MgCuAs (P4/nmm), Se on As's site, in the growth that favours it most / r²SCAN with HSE06 band edges (remark: further charges may be stable) / formation energy at the VBM for charge state +1: 1.30 eV / formation energy at the VBM for charge state 0: 1.52 eV
SiSe2 (P21/c, no. 14), N-on-Se substitution (N_Se), 4e site, x = 0.42, y = 0.17, z = 0.4, in the growth limit that most favours the defect / r²SCAN+rVV10 with HSE06 band edges (remark: further charges may be stable) / formation energy at the VBM for charge state 0: 2.21 eV / formation energy at the VBM for charge state -1: 3.03 eV